With HSE06 on r2SCAN+rVV10 geometries, we obtain for B3-type AlN with cation-site occupancies of 8.33% Ga and 8.33% Gd (fully relaxed Al40Ga4Gd4N48 supercell, one special quasi-random structure) (remark: this method missed its lab check; 4f levels left out) a calculated electronic band gap (counting any defect levels) of 4.2 eV.